Crystal  Space group  Theory  Cd3ZnTe4–Mg3ZnTe4 mixing energy (Pmm2 endmembers as reference) [meV/atom]
orthorhombic Cd2MgTe4Zn  Pmm2  PBEsol+U  0.214